Simulation summary

r2SCAN+rVV10 gives the (120) surface plane of NaMg₂GaTe₄ in Pmn2₁ a surface energy γ of 0.38 J/m². DFT-PBEsol predicts that the (112̄2) surface plane of PtReN₂ in P6₃/mmc has a surface energy γ of 2.82 J/m². DFT-r2SCAN gives the (012) surface plane of lithium iron(III) oxide in Cmc2₁ (remark: perhaps lowered by a distortion) a surface energy γ of 1.12 J/m². DFT-r2SCAN gives the (100) surface plane of AgAuAl₂O₄ in P2/m a surface energy γ of 1.04 J/m². r2SCAN+rVV10 predicts that the (110) surface plane of Ce₂Ac₂O₇ in Fd3̄m (remark: may be polar) has a surface energy γ of 1.30 J/m². DFT-r2SCAN predicts that the (0001) surface of BaMg3Sb3 in P63/mmc has a surface energy γ of 0.31 J/m². DFT-r2SCAN predicts that the (010) surface of Ga19Sn5SbO40 in Cm has a surface energy γ of 1.74 J/m². DFT-r2SCAN gives the (401) surface of monoclinic Lu2O3 in C2/m a surface energy γ of 1.17 J/m².